Calculated properties

Crystal	Symmetry	Case	Functional	Remark	Result
m-HfO₂	-	Ta interstitial, total magnetic moment 0 μB for q = +5 and 1 μB for q = +4	DFT-r2SCAN	the same atoms are lower as another defect; an unsure charge correction	mass-weighted displacement ΔQ between the charge states (+5/+4) 2.06 amu^½ Å; largest displacement of an atom between the charge states (+5/+4) 0.10 Å
diamond cubic Si	Fd-3m	interstitial W, net spin 1 μB at charge +1 and 0 μB at charge 0	DFT-r2SCAN	-	mass-weighted displacement ΔQ between the charge states (+1/0) 0.98 amu^½ Å; largest displacement of an atom between the charge states (+1/0) 0.06 Å
β-N₄Si₃	-	pair made of a Mg dopant on a Si site and a N-site vacancy, N site type: 3 × Si at mean 1.74 Å, spin polarization 1 μB at q = -2 and 0 μB at q = -3	DFT-HSE06	the pair isn't bound at some charges	mass-weighted displacement ΔQ between the charge states (-2/-3) 1.39 amu^½ Å; largest displacement of an atom between the charge states (-2/-3) 0.11 Å
quartz (O₂Si)	P3₂21	Cd dopant on a Si site, total magnetic moment 1 μB for q = -1 and 0 μB for q = -2	DD-r2SCAN	-	mass-weighted displacement ΔQ between the charge states (-1/-2) 5.92 amu^½ Å; largest displacement of an atom between the charge states (-1/-2) 0.45 Å
4H-CSi	P6₃mc	Si interstitial, spin state with total moment 0 μB for defect charge +4 and 1 μB for defect charge +3, metastable form of the defect at charge +4	DD-r2SCAN	one charge is never the lowest (negative U); an unsure charge correction	mass-weighted displacement ΔQ between the charge states (+4/+3) 1.06 amu^½ Å; largest displacement of an atom between the charge states (+4/+3) 0.12 Å